r2SCAN+rVV10 shifted to the HSE06 gap gives BaPdCl6 (C2/c) a calculated absorption onset energy minus bandgap of 0.16 eV, a threshold energy for direct absorption of 10 per micrometer of 2.63 eV, a coefficient of direct absorption for 589 nm light of 0.00 per μm and an ideal PCE at 0.5 μm absorber thickness (direct transitions only) of 11.8 %.